Calculated properties

When 2H delafossite copper gallium oxide (11-20) (7.4 Å thick film) is calculated with PBEsol, the avg. NN distance r<sub>NN</sub> is 1.857 Å, the film thickness (nucleus to nucleus) is 6.030 Å and the smallest interatomic separation is 1.824 Å.
When a (110)-oriented film of niobium (~9 Å thick, outermost Nb replaced by Mo) is calculated with PBE, the avg. NN distance r<sub>NN</sub> is 2.649 Å, the vertical height h between the lowest and highest atoms is 6.551 Å and the nearest-neighbor distance between a substituted site and the rest of the film is 2.649 Å.
We ran PBE+D3(BJ) on a free-standing 2D crystal of Sb<sub>2</sub>OTe<sub>2</sub> (C2/m, no. 12) (1-layer) and found that its avg. NN distance r<sub>NN</sub> is 2.496 Å, its vertical height h between the lowest and highest atoms is 4.181 Å, its lattice constant a is 4.260 Å and its lattice constant b is 11.06 Å.
When PtNiSi<sub>2</sub> (010) (Pmc2<sub>1</sub>, no. 26) (17.2 Å thick film) is calculated with LDA, the avg. NN distance r<sub>NN</sub> is 2.302 Å, the film thickness (nucleus to nucleus) is 15.94 Å and the smallest interatomic separation is 2.247 Å.
We ran PBE on Li<sub>2</sub>PtSb (110) (F-43m, no. 216) (4.5 Å thick film) and found that its avg. NN distance r<sub>NN</sub> is 2.594 Å, its film thickness (nucleus to nucleus) is 2.655 Å and its smallest interatomic separation is 2.553 Å.
We ran PBEsol on the (110) surface of CrB4 (Immm) (7.3 Å film) (remark: doubtful) and found that its avg. NN distance r<sub>NN</sub> is 1.768 Å, its film thickness (nucleus to nucleus) is 5.550 Å and its smallest interatomic separation is 1.641 Å.
We ran PBE+D3(BJ) on a sheet of ZrSnS4 (P2/m) (2 layers) and found that its avg. NN distance r<sub>NN</sub> is 2.554 Å, its vertical height h between the lowest and highest atoms is 8.746 Å and its mean interlayer d-spacing is 5.793 Å.
When the (11-20) surface of BiCu (P63/mmc) (4.4 Å film) is calculated with PBE, the avg. NN distance r<sub>NN</sub> is 2.613 Å, the film thickness (nucleus to nucleus) is 2.157 Å and the smallest interatomic separation is 2.595 Å.
We ran PBEsol on the (110) surface of GaAlN2 (P4/mmm) (10.3 Å film) and found that its avg. NN distance r<sub>NN</sub> is 2.048 Å, its film thickness (nucleus to nucleus) is 8.434 Å and its smallest interatomic separation is 1.990 Å.
We ran PBE+D3(BJ) on a free-standing 2D crystal of CuGaI<sub>4</sub> (C2/m, no. 12) (2-layer-thick film) and found that its avg. NN distance r<sub>NN</sub> is 2.756 Å, its vertical height h between the lowest and highest atoms is 10.14 Å and its mean interlayer d-spacing is 6.636 Å.
When the (11-20) surface of Cu2SnBi (P-6m2) (8.5 Å film) is calculated with PBEsol, the avg. NN distance r<sub>NN</sub> is 2.596 Å, the film thickness (nucleus to nucleus) is 6.458 Å and the smallest interatomic separation is 2.488 Å.
We ran r²SCAN on IrPdGe<sub>2</sub> (010) (Pmc2<sub>1</sub>, no. 26) (12.4 Å thick film) and found that its avg. NN distance r<sub>NN</sub> is 2.461 Å, its film thickness (nucleus to nucleus) is 11.25 Å and its smallest interatomic separation is 2.431 Å.
When a free-standing 2D crystal of 2H-molybdenum ditelluride (3-layer-thick film) is calculated with r2SCAN+rVV10, the avg. NN distance r<sub>NN</sub> is 2.723 Å, the vertical height h between the lowest and highest atoms is 17.84 Å and the mean interlayer d-spacing is 7.122 Å.
We ran PBEsol on the (001) surface of C54 TiSi2 (Fddd) (6.4 Å film) and found that its avg. NN distance r<sub>NN</sub> is 2.530 Å, its film thickness (nucleus to nucleus) is 4.302 Å and its smallest interatomic separation is 2.512 Å.
We ran PBE on the (100) surface of ZrAgZnC2 (I-4m2) (4.1 Å film) and found that its avg. NN distance r<sub>NN</sub> is 2.053 Å, its film thickness (nucleus to nucleus) is 3.572 Å and its smallest interatomic separation is 2.047 Å.
When the (110) surface of LiCdPtSn (F-43m) (4.6 Å film) is calculated with r²SCAN, the avg. NN distance r<sub>NN</sub> is 2.768 Å, the film thickness (nucleus to nucleus) is 2.768 Å and the smallest interatomic separation is 2.724 Å.
When the (110) surface of rock-salt PbTe (Fm-3m) (13.7 Å film) is calculated with PBEsol, the avg. NN distance r<sub>NN</sub> is 3.057 Å, the film thickness (nucleus to nucleus) is 11.63 Å and the smallest interatomic separation is 3.035 Å.
When the (10-10) surface of W2Mo (P-3m1) (3.8 Å film) is calculated with LDA, the avg. NN distance r<sub>NN</sub> is 2.460 Å, the film thickness (nucleus to nucleus) is 2.229 Å and the smallest interatomic separation is 2.358 Å.
When potassium chloride (001) (9.4 Å thick film) is calculated with PBEsol, the avg. NN distance r<sub>NN</sub> is 3.100 Å, the film thickness (nucleus to nucleus) is 6.245 Å and the smallest interatomic separation is 3.088 Å.
When chalcopyrite lithium indium telluride (110) (I-42d, no. 122) (6.9 Å thick film) is calculated with PBE, the avg. NN distance r<sub>NN</sub> is 2.742 Å, the film thickness (nucleus to nucleus) is 5.098 Å and the smallest interatomic separation is 2.676 Å.
We ran PBE on 211 MAX phase vanadium aluminum carbide (10-10) (5.0 Å thick film) and found that its avg. NN distance r<sub>NN</sub> is 2.165 Å, its film thickness (nucleus to nucleus) is 6.288 Å and its smallest interatomic separation is 1.999 Å.
When a sheet of Ga2SeS (P63mc) (4 layers) is calculated with PBE+D3(BJ), the avg. NN distance r<sub>NN</sub> is 2.418 Å, the vertical height h between the lowest and highest atoms is 28.33 Å and the mean interlayer d-spacing is 7.860 Å.
When the (11-20) surface of YbTlSSe (R3m) (8.4 Å film) is calculated with PBE, the avg. NN distance r<sub>NN</sub> is 2.738 Å, the film thickness (nucleus to nucleus) is 6.634 Å and the smallest interatomic separation is 2.589 Å.
When tin dioxide (0001) (P3<sub>2</sub>21, no. 154) (8.3 Å thick film) is calculated with PBEsol, the avg. NN distance r<sub>NN</sub> is 1.950 Å, the film thickness (nucleus to nucleus) is 6.095 Å and the smallest interatomic separation is 1.916 Å.